Simulation summary

Within PBEsol, Mn2RhCo in Fm-3m is found to have a formation energy of 0.00 eV per atom.